r²SCAN predicts that rhombohedral ZnMg₃S₃Se (R3m) (+1.5% biaxial strain in the (11-20) plane) has a static dielectric constant κ of 7.3.